r2SCAN gives a (010) slab of Ag2Ni3Sn2 intermetallic (Cm, monoclinic) (4.0-Å-thick slab) an E_surf of 1.11 J/m^2.